Simulation summary

## Si on Hf's site near the interface of orthorhombic Hf0.5Zr0.5O2(100) on amorphous SiO2, 6.3 Å into the orthorhombic Hf0.5Zr0.5O2 from interface 1, at a site bonded to 7 O
HSE06 hybrid DFT results
remark: one site in one model; this method missed its lab check
isotropic HFCC (29Si) of the atom with the largest spin population, charge state -1: -1654.8 MHz

## S on Si's site near the interface of pseudomorphic Si0.75Ge0.25 on Si(001), in Si$_{0.75}$Ge$_{0.25}$, 2.1 Å from interface 1, bonded to 4 Si atoms
HSE06 hybrid DFT results
remark: one site in one model; this method missed its lab check
isotropic HFCC (29Si) of the atom with the largest spin population, charge state +1: -187.7 MHz

## substitutional S on the Si site with added H near the Si$_{3}$N$_{4}$/Si(001) interface, in the silicon, 3.3 Å away from interface 1
HSE06 hybrid DFT results
remark: one site in one model; this method missed its lab check
isotropic HFCC (29Si) of the atom with the largest spin population, charge state 0: -319.4 MHz

## a Si vacancy near the interface of Si2N2O on Si(001), 7.8 Å into the Si from interface 1, at a site bonded to 4 Si
HSE06 hybrid DFT results
remark: one site in one model; this method missed its lab check
isotropic HFCC (29Si) of the atom with the largest spin population, charge state +1: -260.9 MHz

## Si_C near the 4H-SiC(0001)/Al$_{2}$O$_{3}$ interface, Al$_{2}$O$_{3}$/4H-SiC(000-1) (C face) interface 2, site in the 4H-SiC 3.2 Å from the interface, 4 Si neighbours
HSE06 hybrid DFT results
remark: one site in one model; this method missed its lab check
isotropic HFCC (29Si) of the atom with the largest spin population, charge state -1: -208.3 MHz

## C on Si's site near the interface of nitrided SiO2 on the polar faces of 4H-SiC, 1.1 Å into the 4H-SiC from interface 2, the C face, (000-1), of 4H-SiC against nitrided SiO2, at a site bonded to 2 C + 2 N
HSE06 hybrid DFT results
remark: one site in one model; its rebonding leaves an atom further out short of a bond; this method missed its lab check
isotropic HFCC (29Si) of the atom with the largest spin population, charge state +1: -579.3 MHz

## interstitial N near the Si$_{4}$O$_{5}$N$_{2}$/Si(001) interface, 1.5 Å into Si from interface 2, 3 Si bonds at q = +1, 2 Si bonds at q = -1
HSE06 hybrid DFT results
remark: one site in one model; its rebonding leaves an atom further out short of a bond; this method missed its lab check
isotropic HFCC (29Si) of the atom with the largest spin population, charge state 0: -201.2 MHz